{"compound": "Ga3GeSe3", "space_group": "R3m", "method": "r²SCAN+rVV10", "calculated band-gap energy [eV]": 0.19}